Task: estimate the GGA-PBEsol result for MgPb3SnTe5 (space group R3m).
Answer: E_f -0.44 eV atom⁻¹

Q: What does RPA@r²SCAN give for CaAl2S4 (space group I422)?
A: The E_f is -1.74 eV atom⁻¹.

Task: estimate the r²SCAN result for GeO6Sr2Ti (space group Fm-3m).
Answer: E_f -2.98 eV atom⁻¹

Task: estimate the optB88-vdW result for AgAu5Zn4 (space group C2/m) (remark: doubtful: it includes the strain energy of another functional's geometry).
Answer: E_f -0.14 eV atom⁻¹